When a surface Al atom (bonded to 3 N, and to Cl of the adsorbate; level with the adsorbate-free surface's top heavy atom) beside intact adsorbed SiHCl3 on bare AlN(10-10) surface (coverage 1.08 × 10¹⁴ cm⁻²) is calculated with r²SCAN+rVV10 (remark: partly dissociated, with a bond stretched by over 18%; at best metastable, as a reacted form is lower), the shortest Al–N bond length is 1.80 Å, the maximum Al–N bond length is 1.89 Å and the d(Al–Cl_ads) is 2.26 Å.